{"compound": "Tl6Si2O7", "space_group": "P-3", "method": "r2SCAN meta-GGA", "K/G": 1.66, "longitudinal sound velocity [km s⁻¹]": 2.30, "transverse speed of sound [km s⁻¹]": 1.33, "average sound velocity [km s⁻¹]": 1.47, "Debye temperature [K]": 157, "minimum lattice thermal conductivity [W/(m K)]": 0.35}
{"compound": "ScCoPdGa", "space_group": "F-43m", "method": "r2SCAN meta-GGA", "remark": "metallic, and in good metals electrons carry most of the heat", "K/G": 2.20, "longitudinal sound velocity [km s⁻¹]": 5.24, "transverse speed of sound [km s⁻¹]": 2.79, "average sound velocity [km s⁻¹]": 3.11, "Debye temperature [K]": 377, "minimum lattice thermal conductivity [W/(m K)]": 1.0}
{"compound": "CsBr2F", "space_group": "P4/mmm", "method": "r²SCAN+rVV10", "K/G": 3.04, "longitudinal sound velocity [km s⁻¹]": 2.75, "transverse speed of sound [km s⁻¹]": 1.31, "average sound velocity [km s⁻¹]": 1.48, "Debye temperature [K]": 138, "minimum lattice thermal conductivity [W/(m K)]": 0.30}
{"compound": "Ba2Ge", "space_group": "Pnma", "method": "r2SCAN meta-GGA", "K/G": 1.90, "longitudinal sound velocity [km s⁻¹]": 2.86, "transverse speed of sound [km s⁻¹]": 1.59, "average sound velocity [km s⁻¹]": 1.77, "Debye temperature [K]": 156, "minimum lattice thermal conductivity [W/(m K)]": 0.29}
{"compound": "NiSi(BO3)2", "space_group": "R-3", "method": "r²SCAN+U", "K/G": 1.64, "longitudinal sound velocity [km s⁻¹]": 9.44, "transverse speed of sound [km s⁻¹]": 5.48, "average sound velocity [km s⁻¹]": 6.08, "Debye temperature [K]": 902, "minimum lattice thermal conductivity [W/(m K)]": 2.8}
{"compound": "PdAuF6", "space_group": "P2_1/c", "method": "r2SCAN meta-GGA", "K/G": 2.76, "longitudinal sound velocity [km s⁻¹]": 2.73, "transverse speed of sound [km s⁻¹]": 1.35, "average sound velocity [km s⁻¹]": 1.51, "Debye temperature [K]": 187, "minimum lattice thermal conductivity [W/(m K)]": 0.52}
{"compound": "LaNiSn", "space_group": "Pnma", "method": "r2SCAN meta-GGA", "remark": "metallic, and in good metals electrons carry most of the heat", "K/G": 2.15, "longitudinal sound velocity [km s⁻¹]": 3.81, "transverse speed of sound [km s⁻¹]": 2.04, "average sound velocity [km s⁻¹]": 2.28, "Debye temperature [K]": 241, "minimum lattice thermal conductivity [W/(m K)]": 0.55}
{"compound": "cubic perovskite SrMnO3", "method": "r²SCAN+U", "K/G": 1.47, "longitudinal sound velocity [km s⁻¹]": 7.90, "transverse speed of sound [km s⁻¹]": 4.72, "average sound velocity [km s⁻¹]": 5.22, "Debye temperature [K]": 700, "minimum lattice thermal conductivity [W/(m K)]": 2.0}
{"compound": "Sr2Ir4ZnGe3", "space_group": "P-4m2", "method": "r2SCAN meta-GGA", "remark": "metallic, and in good metals electrons carry most of the heat", "K/G": 2.53, "longitudinal sound velocity [km s⁻¹]": 4.38, "transverse speed of sound [km s⁻¹]": 2.23, "average sound velocity [km s⁻¹]": 2.50, "Debye temperature [K]": 281, "minimum lattice thermal conductivity [W/(m K)]": 0.70}
{"compound": "VAl28", "space_group": "I-43m", "method": "r2SCAN meta-GGA", "remark": "metallic, and in good metals electrons carry most of the heat", "K/G": 4.01, "longitudinal sound velocity [km s⁻¹]": 6.37, "transverse speed of sound [km s⁻¹]": 2.76, "average sound velocity [km s⁻¹]": 3.11, "Debye temperature [K]": 366, "minimum lattice thermal conductivity [W/(m K)]": 1.0}
{"compound": "Ta2Nb5", "space_group": "C2/m", "method": "r2SCAN meta-GGA", "remark": "metallic, and in good metals electrons carry most of the heat", "K/G": 4.53, "longitudinal sound velocity [km s⁻¹]": 4.67, "transverse speed of sound [km s⁻¹]": 1.93, "average sound velocity [km s⁻¹]": 2.18, "Debye temperature [K]": 248, "minimum lattice thermal conductivity [W/(m K)]": 0.69}
{"compound": "Hf3IrCu2Al3", "space_group": "P-62m", "method": "r2SCAN meta-GGA", "remark": "metallic, and in good metals electrons carry most of the heat", "K/G": 1.94, "longitudinal sound velocity [km s⁻¹]": 4.97, "transverse speed of sound [km s⁻¹]": 2.74, "average sound velocity [km s⁻¹]": 3.06, "Debye temperature [K]": 358, "minimum lattice thermal conductivity [W/(m K)]": 0.90}